Compound & Space group & System & Functional & Remark & Result \\
\hline
BaZnGa & P63/mmc & Cs_Ba, site fraction 1/8 & HSE06 & - & DOS within ~0.4 eV of EF 0.711 states/eV per atom \\
MgLa2Ir3Ge4 & C222 & - & GAM & - & DOS within ~0.4 eV of EF 0.666 states/eV per atom \\
InGa2As3 & P1 & Sn_In, site fraction 1/6 & LDA & doubtful: it includes the strain energy of another functional's geometry & substitution energy 0.6 eV \\
Ca6IrAg5 & Cmmm & - & N12 & doubtful: it includes the strain energy of another functional's geometry & heat of formation -0.2 eV atom⁻¹ \\